{"formula": "W2S3Se", "case": "sheet, +1% uniaxial strain along a shortest lattice vector", "xc": "DFT (PBE)", "remark": "doubtful", "electron affinity [eV]": 3.66}
{"formula": "LiAg2F6", "sg": "P321", "xc": "DFT (PBE)", "density of states within about 0.2 eV of the Fermi level [states/eV per atom]": 0.451}
{"formula": "Fe3Co8Pd", "sg": "P2/m", "case": "+2% biaxial strain in the (010) plane", "xc": "DFT (PBE)", "calculated band gap [eV]": 0.00}
{"formula": "Cs2Na2Sb2O5", "sg": "Cm", "case": "-1% biaxial strain in the (010) plane", "xc": "DFT (PBE)", "volume [Å³/atom]": 25.4}
{"formula": "cubic Cu2Se", "sg": "Fm-3m", "xc": "r2SCAN meta-GGA", "longitudinal speed of sound in a polycrystal [km/s]": 3.749, "transverse speed of sound in a polycrystal [km/s]": 0.851, "elastic Debye temperature [K]": 114.8, "expt.": "Debye temperature 235 K (α)"}
{"formula": "Ag2CeAs2", "sg": "P-3m1", "xc": "r2SCAN meta-GGA", "hole mass (harmonic mean over directions) [m_e]": 0.876}
{"formula": "ordered Ta0.5Nb0.5C", "sg": "P4/mmm", "case": "at p = 5 GPa", "xc": "PET-OMat-S (machine-learned potential)", "volume [Å³/atom]": 11.1}
{"formula": "Fe2SSe", "case": "sheet, +3% uniaxial strain along a shortest lattice vector", "xc": "DFT (PBE)", "remark": "doubtful: the k-mesh, or the interpolation on it, may be too coarse", "work function [eV]": 4.57}
{"formula": "Sr2HfRuO6", "sg": "I4/m", "xc": "AM05", "net moment [μB/atom]": 0.20}
{"formula": "ZnSe", "sg": "P63/mmc", "xc": "rSCAN", "remark": "doubtful: it includes the strain energy of another functional's geometry", "energy relative to the zinc blende structure [meV/atom]": 350.3}
{"formula": "bcc Au", "xc": "DFT (PBEsol)", "density of states within about 0.2 eV of the Fermi level [states/eV per atom]": 0.282, "mean Fermi velocity [10⁵ m/s]": 14.01}
{"formula": "ordered Mg0.5Cd0.5SnO3", "sg": "R3", "xc": "PET-MAD-S 1.6 (machine-learned potential)", "elastic constant C44 [GPa]": 54.30}
{"formula": "MnGa2SiO6", "sg": "P-6m2", "xc": "DFT (PBEsol)", "density of states within about 0.2 eV of the Fermi level [states/eV per atom]": 0.150}
{"formula": "wurtzite ZnS", "sg": "P63mc", "xc": "GW (G0W0 from PBE)", "calculated band gap [eV]": 3.22, "expt.": "band gap 3.91 eV (2H, 2 K, gap at Gamma)"}
{"formula": "CuAu-ordered Ga2AsSb", "sg": "P-4m2", "case": "+1% uniaxial strain along [001], other dimensions held", "xc": "DFT (PBE)", "energy relative to the unstrained cell [meV/atom]": 0.680, "uniaxial stress, positive in tension [GPa]": 0.831}
{"formula": "ordered Cd0.25Zn0.75O", "sg": "Amm2", "case": "(001) plane strained biaxially by +1.5%", "xc": "SevenNet-l3i5+D3(BJ) (machine-learned potential)", "lowest optical phonon at the zone centre (negative if imaginary) [cm⁻¹]": 60.58}
{"formula": "TiNi4SiO8", "sg": "F-43m", "xc": "DFT (PBEsol)", "lattice constant a [Å]": 8.147, "density [g/cm³]": 5.389, "mean distance to the nearest neighbour [Å]": 1.823, "shortest distance from O to its first shell of neighbours [Å]": 1.673, "longest distance from O to its first shell of neighbours [Å]": 2.000}
{"formula": "InTaAs2Cl2", "sg": "Pm", "case": "+1.6% biaxial strain in the (001) plane", "xc": "HSE06 hybrid DFT", "calculated band gap [eV]": 0.00}
{"formula": "NbPtSe4", "sg": "P2/m", "xc": "PBE+D3(BJ)", "volume [Å³/atom]": 21.3}
{"formula": "gamma′-PdFe3N", "xc": "r2SCAN meta-GGA", "density of states within about 0.2 eV of the Fermi level [states/eV per atom]": 0.644, "spin polarisation near the Fermi level [%]": -79.88, "largest spin moment on one atom [μB]": 2.888}
{"formula": "VNbO4", "sg": "P-421m", "case": "no spin", "xc": "DFT (PBEsol)", "volume [Å³/atom]": 10.6}
{"formula": "Sc3AlN4", "sg": "P-43m", "xc": "HSE06 hybrid DFT", "calculated smallest direct gap [eV]": 3.764}
{"formula": "ReSnS3Se", "sg": "P3m1", "case": "at p = 1.5 GPa", "xc": "HSEsol", "largest spin moment on one atom [μB]": 2.005}
{"formula": "3R-WS2", "sg": "R3m", "case": "-3.6% biaxial strain in the (0001) plane", "xc": "GW (G0W0 from PBEsol)", "calculated band gap [eV]": 1.41, "expt.": "unstrained WS2 (3R, R3m): optical gap 2.07 eV"}